DFT results

r2SCAN meta-GGA predicts that Y substituting for Al at the (01-12) twin boundary in corundum Al2O3 (most stable site, charge 0, one solute atom per 0.98 nm²) has a nearest O neighbor distance of the Y solute of 2.10 angstrom, a nearest Al neighbor distance of the Y solute of 2.83 angstrom, a net Bader charge of the Y solute of 2.19 e and a site volume of the Y solute from Voronoi tessellation of 9.9 Å³.